First-principles data

LaPtGe3 (P2/m) by OFR2 => N(E) within ~0.4 eV of EF 0.322 states/eV per atom